DFT results

With HSE06, we obtain for W3MoO12 (space group I4mm) (at a pressure of 12 GPa) a lattice parameter a of 7.369 Å, a c-axis lattice parameter of 7.693 Å, a calculated density of 6.674 g/cm^3, a mean nearest-neighbour (NN) spacing of 1.793 Å, a shortest Mo–neighbor distance in the first coordination shell of 1.702 Å and a maximum distance from Mo to its first-shell neighbors of 1.856 Å.